First-principles data

Calculations on the (010) surface of Co3PdNi6 in P21/m (7.0 Å film) with r²SCAN yield a density of states N(E) averaged over approximately E_F ± 0.2 eV of 1.072 states/eV per atom, a near-E_F spin polarization of -72.01 % and a largest local spin magnetic moment μ_spin of 2.136 Bohr magnetons.
With r2SCAN+SOC, we obtain for an Y3PdCu2(101) slab in P4/mmm (9.8 Å thick layer) a surface energy γ of 1.4 J/m2.
Calculations on Hf2Ti2NiPd in Pmn21 with HSE06 (remark: doubtful: it includes the strain energy of another functional's geometry) yield a formation energy per atom of -0.4 eV per atom.
Calculations on a substitutional As impurity at the S site (next to 1 Mo and 2 Nb) in a sheet of NbMoS2Se2 (1-in-12 replacement) with PET-OMAD-S (machine-learned potential) yield a substitutional energy of 2.0 eV.